Calculated properties

When Ba4Lu6O13 (Iba2, No. 45) is calculated with DFT (r2SCAN), the calculated band gap Eg is 2.56 eV.

We ran r2SCAN+U on PbCu2(SeO3)3 (P-1, No. 2) and found that its calculated band gap Eg is 1.95 eV.

We ran DFT (r2SCAN) on K2NpW3O12 (R-3m, No. 166) and found that its calculated band gap Eg is 0.71 eV.

When Cs2ThBr4Cl2 (C2/m, No. 12) is calculated with hybrid DFT (HSE06), the calculated band gap Eg is 5.27 eV.

We ran hybrid DFT (HSE06) on LuTeI (P3m1, No. 156) and found that its calculated band gap Eg is 2.54 eV.

When Zr4NbIn3 (I4/mcm) is calculated with DFT (r2SCAN), the calculated band gap Eg is 0.00 eV.

We ran hybrid DFT (HSE06) on AgPdZr2F11 (C2/m) and found that its calculated band gap Eg is 3.16 eV.

We ran r2SCAN+rVV10 on BaMgSe2 (Pnma, No. 62) and found that its calculated band gap Eg is 2.06 eV.

We ran hybrid DFT (HSE06) on cerium monoxide (CeO) (Fm-3m, No. 225) and found that its calculated band gap Eg is 0.00 eV.

When K4Be3O5 (C2/c, No. 15) is calculated with GW (G0W0@r2SCAN), the calculated band gap Eg is 6.22 eV.

When YInBr4 (C2/m) is calculated with hybrid DFT (HSE06), the calculated band gap Eg is 2.93 eV.

We ran hybrid DFT (HSE06) on Sr2Al2GeO7 (P21, No. 4) and found that its calculated band gap Eg is 5.38 eV.